First-principles data

Within PBEsol, a vanadium atom occupying a Si lattice site in Ag2ZnSiO4 [Pc, no. 7] (sublattice concentration 1/4) is found to have a computed maximum gap around the Fermi energy of 0.560 eV and a computed energy gap between occupied and unoccupied states of 0.000 eV.

Al8N4P2SbAs [Pm, no. 6] was studied in LDA (remark: doubtful: it includes the strain energy of another functional's geometry), where its ΔH_mix relative to Al4N2PAs (R3m) and Al4N2PSb (R3m) equals 49.74 meV atom⁻¹.

A (11-20)-oriented surface of IrCo [P-6m2, no. 187] (t_film = 5.3 Å) was studied in r2SCAN, where its surface energy equals 2.8 J/m2.

Within PET-MAD-S 1.6 (machine-learned potential), NaLiCaMgBr6 [R3, no. 146] is found to have a bulk elastic modulus of 24 GPa.

The Zr_Nb defect (site 2 of 3) in Nb5Cr [Cmmm, no. 65] (doped with 5% zirconium) was studied in SCAN+rVV10, where its mean density of states in a window of roughly ±0.4 eV centred on EF equals 1.220 states/eV per atom.

BaIrPdIn2 [P4/nmm, no. 129] was studied in HSE06, where its mean density of states in a window of roughly ±0.2 eV centred on EF equals 0.451 states/eV per atom.

Within optB88-vdW, Ag substituting for Ni in NiBiAsO5 [P-1] (1 in 4) is found to have a computed energy gap between occupied and unoccupied states of 0.214 eV.

A (1 0 0)-oriented surface of Pt7Ni4 [P-1, no. 2] (t_film = 4.5 Å) was studied in SevenNet-0 (machine-learned potential), where its surface energy equals 1.8 J/m2.